First-principles data

scalar-relativistic CCSD(T) predicts that an isolated pair of neutral Rb and Os atoms (lowest electronic state found, relative to the separate atoms) (remark: not checked against measurements; lacks spin-orbit coupling, which matters here) has an interatomic potential energy U(r) at r = 1.8 Å of 6.129 eV, an interatomic potential energy U(r) at r = 2.2 Å of 0.727 eV, an interatomic potential energy U(r) at r = 2.4 Å of -0.261 eV and an interatomic potential energy U(r) at r = 2.6 Å of -0.823 eV.

ωB97M-V//r2SCAN+rVV10 with a CCSD(T) cluster correction gives the reaction OH* + MeSO3H → O3SMe* + H2O (MeSO3H = methanesulfonic acid) on methyl-terminated amorphous SiO2 with residual OH (2.8 Si-CH3 and 1.4 OH per nm²), a model of SiOCH (slab cell with a surface area of 1.45 nm²) (remark: r2SCAN+rVV10 missed its lab check on barriers; a higher saddle may lie on the way; a lower path may exist; one patch of a glass that a learned potential made; the saddle covers only part of the step; the slab may have a lower form) a transition-state level, with the zero of energy at the separated reactants of -0.03 eV.

rev-vdW-DF2 predicts that the reaction Al(CH3CH(CH2)CH3)2(CH2CHCH2)* → Al(CH3CH(CH2)CH3)(CH2CHCH2)* + CH3CH(CH2)CH3* on Al/Co-terminated CoAl(110) has a transition-state Al–C bond length for the bond being broken of 2.68 angstrom, an imaginary frequency of the transition state (magnitude, rigid slab) of 151 cm^-1, a Q_ads^TS (Bader, net) of -0.33 e and a ZPE correction to the forward barrier of 0.00 eV.

ωB97M-V without VV10//ωB97X-D3(BJ) predicts that gaseous Mg(NHMe)2 (name: bis(methylamido)magnesium) has a net dipole moment of 0.45 D.

CCSD(T)//ωB97X-D3(BJ) predicts that the gas-phase dissociation Hf(OEt) → Hf + OEt (remark: not checked against measurements; an atom's spin-orbit lowering may be too small; a structure keeps a stray imaginary mode) has a 0 K bond dissociation energy of 5.33 eV.

PBE0-D3(BJ)/SMD//B3LYP-D4 gives the aqueous cleavage of the Ge-Si bond of GeH-Si at a corner of a ten-atom cage cut from silicon and capped with H, as on a (111) face, with Si elsewhere (a cluster model of SiGe) by water (direct pathway with no adduct intermediate, in pure water, 3 extra water molecules treated explicitly) (remark: this method missed its lab check; in ωB97M-V/SMD it lies below a neighboring minimum, so is no barrier from that side) a Gibbs energy ΔG of transition state 2 (transfer of hydrogen) relative to the infinitely separated reactants at 25 °C of 171.3 kJ/mol.

r2SCAN with spin–orbit coupling gives Cu2Al3 (P-3m1) (remark: not checked against measurements) a spin-summed Fermi surface area of 21.9 Å⁻², a ⟨vF⟩ of 10.9 ×10⁵ m/s and a N(EF) of 0.190 states/(eV atom).

B2GP-PLYP-D3(BJ)//ωB97X-D3(BJ) gives gaseous RhCp (name: (cyclopentadienyl)rhodium) (remark: the singlet is spin-contaminated, so the true gap is probably about twice this) a singlet–triplet electronic energy gap (ES − ET) of 0.26 eV.

transition-state theory on RPBE-D3(0) on r2SCAN+rVV10 geometries predicts that atomic helium (one atom) on free-standing pristine ML 1H-WS2 (remark: not checked against measurements; rough, by a factor of ten or more; no tunnelling) has a log10(k/s⁻¹) for crossing the permeation barrier, per pore, from the gas at 1 bar and 25 °C of -96.2 and a log10(k/s⁻¹) for crossing the permeation barrier, per pore, from the gas at 1 bar and 400 °C of -39.0.

optB86b-vdW predicts that parallel-stacked bilayer MoSe2 along the AbA BcB → AbA CaC sliding path (out-of-plane pressure of 0.5 GPa, stacking labeled bottom to top, anions in uppercase) (remark: the same calculation in r2SCAN+rVV10 missed its lab check; sensitive to the choice of valence shells) has a shear domain wall width (Frenkel-Kontorova model) of 3.45 nm.

rev-vdW-DF2//r2SCAN+rVV10 gives the etch step (*GeH)(*Si)2SiF + HF(g) → (*Si)2SiF2 + *GeH2 (HF breaking the Si-Ge dimer bond) on Si0.5Ge0.5(100)-(2×1), with one H on each dimer atom (at the Si that starts bonded to F at 1.62, Si at 2.35, Si at 2.36 and Ge at 2.46 Å, whose 2.46 Å bond breaks, 1.22 nm² cell) (remark: not checked against measurements; one random arrangement of the alloy) an initial-state adsorption energy Ead (negative for binding) of -0.35 eV and an E_rxn (product minus isolated reactants) of -1.35 eV.

CCSD(T)//ωB97X-D3(BJ) gives the unimolecular decomposition of CdF2(g) to CdF(g) and F(g) (remark: not checked against measurements) a 0 K bond dissociation energy of 4.43 eV.

ωB97M-V//ωB97X-D3(BJ) gives the gas-phase dissociative electron attachment e⁻ + SiHMe3 → SiMe3⁻ + H (remark: not checked against measurements) a 0 K thermochemical threshold energy of 3.13 eV.

ωB97M-V/SMD//B3LYP-D4 gives Ge-Ge bond cleavage in GeH2(OH)-GeH3 (a cluster model of germanium) by OH⁻ in aqueous solution (with 3 extra explicit water molecules and 1 M etchant, via an associative route) (remark: this method missed its lab check; the change with temperature is unreliable; ωB97M-V's barriers for Ge and SiGe are far above those from measured etch rates) an effective activation Gibbs energy at 80 °C (maximum rise above the lowest preceding minimum, reactants included) of 88.0 kJ/mol and a log10(k_Eyring/s⁻¹) per bond at 80 °C with 1 mol/L etchant of -0.1.

PBEsol on r2SCAN geometries gives Si on Cu's site in CuAl2 (I4/mcm) (rich limits set by the pure elements or spontaneous vacancies, ignoring other compounds) (remark: not checked against measurements) a solution energy of Si under Cu-rich conditions, relative to bulk Si of 0.70 eV and a solution energy of Si under Al-rich conditions, relative to bulk Si of 0.18 eV.

r2SCAN ΔSCF on r2SCAN+rVV10 geometries gives an N atom (in C6H18N3Ti; bonded to 2 C and Ti; one of 3 alike) of the adsorbed product of the step Ti(NMe2)4 → Ti(NMe2)3* + NMe2* on pristine copper (111) substrate (surface coverage 1.14 nm⁻²) (remark: not checked against measurements; the product may have lower forms) a ΔBE(N 1s) relative to N bound to 2 C and Ti in TDMAT vapor, with the surface's pre-adsorption work function φ added of 0.08 eV, an initial-state part of the N 1s shift (relative to N bonded to 2 C and Ti in gaseous Ti(NMe2)4, after adding the adsorbate-free surface's work function) of 1.99 eV and a final-state (screening) part of the N 1s shift (relative to N bonded to 2 C and Ti in gaseous Ti(NMe2)4, after adding the adsorbate-free surface's work function) of -1.91 eV.